Simulation summary

r2SCAN ΔSCF run on m-hafnium(IV) oxide, (Lu_{Hf} + V_{O}) complex, charge +1, on the O site with 3 Hf at 2.04 to 2.14 Å, atom: O with 2 Hf at 1.99 to 2.10 Å and 1 Lu at 2.21 Å, 2.2 Å from the defect (remark: such values missed their lab check) finished: O 1s XPS chemical shift vs. the equivalent site in the defect-free crystal = 0.22 eV, O 1s core-level shift with respect to the site-averaged pristine bulk value = -0.02 eV, initial-state contribution to the O 1s core-level shift relative to the same site in the perfect crystal = 0.26 eV, ΔEB(O 1s) due to final-state effects (vs. the same site in the pristine host) = -0.04 eV
r2SCAN+rVV10 run on free-standing wurtzite (P6_3mc) AlN(0001) slab with 7 cation layers, 2×2 cell of 33 Å², terminated by 3 OH⁻ (positive face) and 3 H⁺ (negative face), with 1 Al replaced by Lu in the surface cation layer at the negative face (remark: not checked against measurements) finished: average effective coordination number (ECN) of lutetium atoms = 3.9, average Lu bond length = 2.077 Å, mean Bader charge qB of lutetium = 1.82 e, mean bond-vector change far from the dopant atoms = 0.00 Å
rev-vdW-DF2 run on the reaction Hf(NH2)Br2* → HfBr2* + NH2* on Hf/N-terminated HfN(100) (remark: this method missed its lab check) finished: forward barrier Ea,fwd, referenced to the adsorbed reactant = 0.99 eV
harmonic transition-state theory on optB88-vdW//rev-vdW-DF2 run on SiH3Cl* → SiH2Cl* + H* elementary reaction on Si-terminated IrSi ((011) facet, axes b < a < c) with an Si precoverage of 7.6 per nm², cell cross-section 1.57 nm^2 (remark: the same calculation in rev-vdW-DF2 missed its lab check on clean surfaces' barriers) finished: log10 of the rate constant of the forward reaction in s⁻¹ at 200 °C = 9.3, log10 of the rate constant of the forward reaction in s⁻¹ at 300 °C = 9.7, log10 of the rate constant of the forward reaction in s⁻¹ at 400 °C = 10.0, log10 of the reverse reaction rate per site in s⁻¹ at unit coverages and 300 °C = 2.4, log10 of the reactive sticking coefficient at 300 °C = -1.7
DD-RSH-CAM run on orthorhombic diantimony triselenide, Sn_{Se}, substitutional on Wyckoff letter c (multiplicity 4), antimony coordination number 3, mean neighbour distance 2.87 Å (remark: a further charge may be stable; a charge may not be stable; a lower state may be missing) finished: lowest stable charge state q = -2 e
r²SCAN run on elemental ruthenium (Ru) in P63/mmc, ordered alloy formed by replacing 1 out of every 16 Ru atoms with Ni, cell formula Ru15Ni, SG P-6m2, charge 0, tensile axis [0001], other σij = 0 (remark: run without spin, though a magnetic state lies lower at the highest stress) finished: length of the most stretched Ru–Ru bond at 0% tensile strain = 2.630 Å, length of the most stretched Ru–Ru bond at 1% tensile strain = 2.643 Å, length of the most stretched Ru–Ru bond at 2.5% tensile strain = 2.665 Å, length of the most stretched Ru–Ru bond at 5% tensile strain = 2.703 Å, length of the most stretched Ru–Ru bond at 7.5% tensile strain = 2.745 Å, length of the most stretched Ru–Ru bond at 8.8% tensile strain = 2.800 Å
PBEsol ΔSCF on r2SCAN+rVV10 geometries run on bare β-Si3N4 (0001) surface, surface Si atom (bonded to 3 N, and to F of the adsorbate; 0.2 Å below the adsorbate-free surface's top heavy atom; one of 2 alike) beside reacted CHF3 (split into CHF (on N) and 2 × F (on Si)), θ = 0.67 nm⁻² (remark: its lab check passed, but had no case like this; the surface is metastable, as it has a lower form; other products may be lower) finished: binding energy Eb of the silicon 2p3/2 level with respect to the vacuum level of the surface without adsorbates (calibrated to one measured line) = 106.73 eV, Si 2p3/2 core-level shift with respect to the substrate line = 0.00 eV
RPBE//rev-vdW-DF2 run on SiH3CH3* → SiH2CH3* + H* on Ni/Si-terminated NiSi(111) with 1.3 iPr-amd per nm², 1.54 nm² cell, iPr-amd: N,N'-diisopropylacetamidinate (remark: an adsorbed state may be short-lived; only an estimate, as no saddle converged; the reactant is unbound in this method, so this means little) finished: forward barrier Ea,fwd, referenced to the adsorbed reactant = 0.80 eV
HISS run on an As vacancy near the interface of pseudomorphic Al0.25Ga0.75As on GaAs(001), 6.4 Å into the GaAs from interface 1, at a site bonded to 4 Ga (remark: one site in one model; the same calculation in HSE06 missed its lab check) finished: Hubbard U of the defect level, U_eff, with q = +2 as the middle charge state = -0.20 eV, Hubbard U of the defect level, U_eff, with q = +1 as the middle charge state = 0.94 eV, Hubbard U of the defect level, U_eff, with q = 0 as the middle charge state = -0.09 eV
HSE06 + a hydrogenic model with r2SCAN's band mass run on Al2SbAs in P-4m2, Se on As's site, an ordered alloy (remark: spin-orbit coupling matters here, and is left out; this method missed its lab check) finished: charge-state transition level (0/+) referenced to the VBM = 1.32 eV, charge-state transition level (0/+) under the CBM = 0.02 eV
rev-vdW-DF2 run on Rh(EtCp)(cod) adsorbed on Rh(111) precovered with 5.7 NH per nm², 1.57 nm² cell, cod: 1,5-cyclooctadiene finished: longest C–C bond in the adsorbed species = 1.54 Å, length of the longest Rh-C bond within the adsorbed species = 2.29 Å
r²SCAN run on amorphous In-Ga-Zn oxide (In:Ga:Zn = 2:1:2), In atom (bonded to 5 O; 3.23 Å from the defect) at interstitial H (charge -1; as H on metal; nearest metals Zn at 1.7 Å, Zn at 1.7 Å, In at 3.2 Å, In at 3.2 Å and Zn at 3.5 Å) (remark: not checked against measurements; a learned potential made the glass; usually not the lowest form at this charge; without the cell's charged background, about 0.2 eV higher per unit of positive charge; with the core hole its sign may differ) finished: ΔEB(In 1s, initial state) with respect to the pristine-film In average = 0.21 eV, change in the atom's initial-state In 1s binding energy on introducing the defect = 0.11 eV